Computed values

According to TASK on r2SCAN+rVV10 geometries, a shorted capacitor of polar (Pca21) Hf0.5Zr0.5O2 (001) between O-ended RuO2(100) electrodes (8 cation planes thick, ordered alloy, rutile RuO2 strained to fit the film, abrupt single-domain model, polarization counted from cubic fluorite, with 1 O added for each outermost cation at its top interface, at the top electrode) (remark: the same calculation in r2SCAN+rVV10 missed its lab check; carriers spilled into the film in r2SCAN+rVV10, so barriers and fields reflect a pinned band edge, not the interface; sensitive to spin; includes any change in the interface's bonding) has a change in the electron barrier on polarization switching (pointing away from the electrode minus toward it) of -1.39 eV.
At the PBEsol level, the band of the rock of NH2 bonded to Ga (2 modes per cell) at the reacting site before the step N-H* + SiMe3(NMe2) → N-SiMe3* + HNMe2 on GaN(10-10), with one NH2 on each top Ga and one H on each top N (1.0 nm² cell) (remark: not checked against measurements) shows an infrared intensity (per cell, field normal to the surface) of 0.7 km/mol.
At the r2SCAN level, a Zn atom (bonded to 4 O; 3.55 Å from the defect) at an O vacancy (charge +2; the missing O was bonded to 2 Ga and 2 Zn; nearest metals Ga at 1.9 Å, Zn at 2.4 Å, Ga at 2.4 Å, Zn at 2.5 Å and Zn at 3.6 Å) in a-InGaZnO (In:Ga:Zn = 2:1:3) (remark: such values missed their lab check; a learned potential made the glass; includes a lasting rearrangement of the glass; the sign means little, as η is near 1) shows a quadrupole coupling C_Q of ⁶⁷Zn of -23.6 MHz and a field-gradient asymmetry η of 0.98.
At the r2SCAN on HSE06 geometries level, Sn on Si's site next to interstitial Cu in alpha-quartz SiO2 (space group P3221) (charge 0, spin 1/2, about C1 symmetry, nucleus: O with 1 Si at 1.61 Å, 1 Cu at 1.97 Å and 1 Sn at 2.10 Å, 2.1 Å from the atom with the most spin) (remark: this charge is never the stable one) shows a net spin on the atom (in its Voronoi cell) of 0.009 electrons.
At the optB88-vdW//rev-vdW-DF2 level, SiH$_3$* on F-precovered Mo(321), 10.8 F nm⁻² (1.11 nm² of surface per periodic cell) (remark: the same calculation in rev-vdW-DF2 missed its lab check on clean surfaces; the layer rearranges into a higher form than its reference, and a lower one may exist) shows a formation energy (against SiH4(g) and H2(g)) of -0.64 eV and a change in adsorption energy from the clean surface (positive if weaker) of 1.60 eV.
According to HSE06 on r2SCAN geometries, a Zn atom (bonded to 4 O; 2.75 Å from the defect) at an O vacancy holding one H (charge +1; as H on metal; the missing O was bonded to 1 Ga and 2 Zn; nearest metals Zn at 1.7 Å, Zn at 1.9 Å, Ga at 2.4 Å, Zn at 2.8 Å and Zn at 2.8 Å) in amorphous Ga-Zn-O with Ga:Zn = 1:5 (remark: such values missed their lab check; a learned potential made the glass) has a quadrupole coupling C_Q of ⁶⁷Zn of -15.2 MHz.
According to HSE06 on r2SCAN geometries, an O atom (bonded to 1 In, 1 Ga and 2 Zn; 2.79 Å from the defect) at an O vacancy with one H 2.6 Å away (charge -1; as H on metal; the missing O was bonded to 2 In and 2 Zn; the metals nearest to the vacant site are In at 1.6 Å, In at 1.9 Å, Zn at 2.6 Å, Zn at 2.7 Å and Zn at 2.9 Å) in amorphous In-Ga-Zn oxide (In:Ga:Zn = 5:1:6) (remark: such values missed their lab check; a learned potential made the glass; it may ionize in a larger cell; metals trap two of the electrons, and in HSE06 such forms are almost never as stable as charge +1) has a quadrupole coupling C_Q of ¹⁷O of -1.94 MHz.
According to optB88-vdW//rev-vdW-DF2, H adsorbed as a single atom on Rh(211) carrying 1.7 C5H4CH3 fragments/nm² (1.78 nm² of surface per periodic cell) (remark: the same calculation in rev-vdW-DF2 missed its lab check on clean surfaces; the layer has a lower arrangement that the search missed) has a formation energy (against H2(g)) of -0.57 eV.
According to HSE06 on r2SCAN geometries, an O atom (bonded to 3 In at 2.04 to 2.18 Å) in amorphous-phase In$_2$O$_3$ (pristine, quenched model 7) (remark: such values missed their lab check; a learned potential made the glass) has a quadrupole coupling C_Q of ¹⁷O of 4.56 MHz.
According to r2SCAN+rVV10, the etch step *RuOCl + *Cl → RuOCl2(g) (the Ru is an adatom, and takes Cl from the terrace) on Ru(10-10) with 6.5 Cl per nm² on its terrace (0.92 nm² cell) (remark: not checked against measurements; r2SCAN+rVV10's magnetism here may be an artefact) has a reaction energy (to the adsorbed products, before desorption) of 0.38 eV and a reaction energy (to the adsorbed product in its lowest form found) of 0.31 eV.
At the DD-PBE0 on HSE06 geometries level, Al on Ga's site next to Mg on Ga's site in β-Ga2O3 (space group C2/m) (charge +1, spin 1, on the Ga site with 6 O at a mean 2.00 Å and the Ga site with 6 O at a mean 2.00 Å, about C1 symmetry, nucleus: O with 1 Ga at 1.93 Å, 1 Al at 2.00 Å and 1 Mg at 2.16 Å, 3.23 Å from the atom with the most spin) shows an isotropic ¹⁷O hyperfine coupling a of -27.1 MHz, an axial ¹⁷O hyperfine coupling b (A∥ = a + 2b) of -64.6 MHz, a quadrupole coupling eQVzz/h of ¹⁷O of -14.1 MHz and a net spin on the atom (in its Voronoi cell) of 0.868 electrons.
At the rev-vdW-DF2 on r2SCAN+rVV10 geometries level, the reaction Ti-O + NH3 → Ti-NH2 + H-O of one molecule with one Ti-O bond in vitreous TiSi$_2$O$_6$ (lowest among the bonds of this kind examined) (remark: the same calculation in r2SCAN+rVV10 missed its lab check on reaction energies; a learned potential made the glass; the search is unsure in glasses with a metal) shows a reaction energy (from the free gas and the empty glass, negative if favourable) of -0.76 eV.
According to HSE06-D3(BJ) on r2SCAN+rVV10 geometries, a bilayer of GaSe-type In2SSe (S-In-In-Se from the bottom) on InSe in AbbA CbbC stacking (site order bottom to top, uppercase = anion, coherently strained layers) (remark: not checked against measurements) has an electrostatic potential step (vacuum above minus below) of 156.6 mV.
At the RPBE level, O diffusion along the Σ9 (114)[1-10] symmetric tilt grain boundary in bcc Nb (remark: the same calculation in r2SCAN missed its lab check) shows a migration barrier of the interstitial O (along [1-10]) of 0.91 eV and a migration barrier of the interstitial O (along [22-1]) of 1.03 eV.
At the harmonic transition-state theory on rev-vdW-DF2 level, Cl atom transfer from adsorbed AlCl2I to the Al-terminated NiAl(100) surface, leaving AlClI* (remark: this method missed its lab check on barriers) shows a log10 of the forward rate constant in s⁻¹ (200 °C) of 10.2, a log10 of the forward rate constant in s⁻¹ (300 °C) of 10.7, a log10 of the forward rate constant in s⁻¹ (400 °C) of 11.0, a log10 of the backward rate constant in s⁻¹ (300 °C, per site at unit coverages) of 9.8 and a log10 of the reaction probability per collision from the gas (300 °C) of 0.0.
According to r2SCAN+rVV10//rev-vdW-DF2, Ti(CH$_3$)Cl$_3$* → TiCl$_3$* + CH$_3$* on Si/Ti-terminated Ti$_5$Si$_3$(0001) (remark: this method puts whole depositions too far uphill; run without spin, with rev-vdW-DF2's change with spin added; the program warned about an electronic state) has a reaction energy (each species adsorbed separately) of -2.03 eV.